Calculated properties

Task: estimate the r2SCAN meta-GGA result for RbYTe2O6 (space group Pnma).
Answer: shortest Te–O distance 1.86 angstrom, shortest Y–O distance 2.24 angstrom and shortest Rb–O distance 2.95 angstrom

Task: estimate the r2SCAN meta-GGA result for Pd6Ca5Ge6 (space group Im-3m).
Answer: shortest Pd–Ge distance 2.57 angstrom, shortest Ca–Ge distance 3.06 angstrom and shortest Ca–Pd distance 3.10 angstrom

Q: What does r2SCAN meta-GGA give for Sm6WO12 (space group R-3)?
A: The shortest W–O distance is 1.94 angstrom and the shortest Sm–O distance is 2.25 angstrom.

Task: estimate the r2SCAN+U result for NpRb2O4 (space group I4/mmm).
Answer: shortest Np–O distance 1.90 angstrom and shortest Rb–O distance 2.92 angstrom

Task: estimate the r2SCAN+rVV10 result for SnSr5Se6 (space group C2/m).
Answer: shortest Sn–Se distance 3.08 angstrom and shortest Sr–Se distance 3.10 angstrom

Task: estimate the r2SCAN meta-GGA result for Ra2LaPaO6 (space group Fm-3m).
Answer: shortest Pa–O distance 2.17 angstrom, shortest La–O distance 2.38 angstrom and shortest Ra–O distance 3.22 angstrom

Task: estimate the r2SCAN meta-GGA result for SnGaPt2 (space group P-6m2).
Answer: shortest Pt–Ga distance 2.65 angstrom, Pt–Pt nearest-neighbor distance 2.65 angstrom and shortest Pt–Sn distance 2.69 angstrom

Q: What does r2SCAN meta-GGA give for ZnIr5Ru4 (space group P4/mmm)?
A: The shortest Ru–Ir distance is 2.63 angstrom and the Zn–Zn nearest-neighbor distance is 2.70 angstrom.

Q: What does r2SCAN+rVV10 give for ZrInNiTe3 (space group P21/m)?
A: The shortest Ni–Te distance is 2.54 angstrom, the shortest Zr–Te distance is 2.82 angstrom and the shortest In–Te distance is 3.20 angstrom.

Task: estimate the r2SCAN meta-GGA result for La4NiRh2 (space group Fdd2).
Answer: shortest La–Rh distance 2.84 angstrom and shortest La–Ni distance 2.85 angstrom

Q: What does r2SCAN+U give for Cu3CaLi4F12 (space group Im-3)?
A: The shortest Cu–F distance is 1.90 angstrom, the shortest Li–F distance is 1.96 angstrom and the shortest Ca–F distance is 2.58 angstrom.

Q: What does r2SCAN meta-GGA give for Tb4Si2O7S3 (space group I41/amd)?
A: The shortest Si–O distance is 1.62 angstrom, the shortest Tb–O distance is 2.29 angstrom and the shortest Tb–S distance is 2.78 angstrom.

Q: What does r2SCAN+rVV10 give for SnCa5Br12 (space group C2/m)?
A: The shortest Ca–Br distance is 2.89 angstrom and the shortest Sn–Br distance is 2.98 angstrom.

Task: estimate the r2SCAN+rVV10 result for SnAu2AgTe4 (space group I-42m).
Answer: shortest Au–Te distance 2.70 angstrom, shortest Ag–Te distance 2.74 angstrom and shortest Sn–Te distance 2.81 angstrom

Task: estimate the r2SCAN meta-GGA result for Ca4AgAuN2 (space group Amm2).
Answer: shortest Ca–N distance 2.38 angstrom and shortest Ag–Au distance 2.84 angstrom

Q: What does r2SCAN meta-GGA give for Au2IrCoLa5 (space group Cmc21)?
A: The shortest La–Co distance is 2.41 angstrom, the shortest La–Ir distance is 2.77 angstrom and the shortest La–Au distance is 3.10 angstrom.